| Crystal | Space group | System | Theory | Remark | Equilibrium activation energy Q for diffusion via Nb vacancies in the Nb-rich limit, measured from its lowest-energy site [eV] | Activation energy for Nb-vacancy-mediated diffusion at equilibrium under C-rich conditions, referenced to the most stable site [eV] |
|---|---|---|---|---|---|---|
| cubic C1 Nb1 | No. 225 | tungsten impurity atoms dissolved, rich limits from the elemental reference phases or the onset of spontaneous vacancy formation, neglecting secondary compound phases | optB86b-vdW on r2SCAN geometries | the same calculation in r2SCAN missed its lab check; this route is in doubt | 8.13 | 8.01 |